Simulation summary

Formula & Symmetry & Case & Theory & Remark & Cell volume per atom [Å^3/atom] \\
\hline
Ti3W & Cmcm & - & PET-OMat-S (machine-learned potential) & - & 16.6 \\
FeBe3 & P4/mmm & under uniaxial strain of +1.6% in the [110] direction & rev-vdW-DF2 & not the ground state & 8.4 \\
NiAu5Pd2 & C222 & - & r2SCAN & - & 16.0 \\
TiNbNi2Zn2 & P-3m1 & - & HSEsol+SOC & - & 13.1 \\
cubic perovskite PbMoO3 & Pm-3m & - & PBEsol & - & 12.5 \\
AlHI & Immm & - & PBEsol & - & 23.6 \\
MgCdS2 & I-42d & - & r2SCAN & - & 24.0 \\
PtSSe & P3m1 & P = 6 GPa & HSE06+D3(BJ) & - & 16.6 \\
MgSnN2 & I-42d & - & PET-MAD-S 1.6 (machine-learned potential) & - & 14.0 \\
BiSAt & P21/m & under uniaxial strain of +3% in the [100] direction & HSE06+D3(BJ) & - & 34.0 \\
GaAl3N3P & Cm & +1.5% biaxial strain in the (010) plane & HSE06 & - & 13.1 \\
Zr2S & P63/mmc & +1.5% uniaxial strain along [0001] & PBEsol & - & 19.8 \\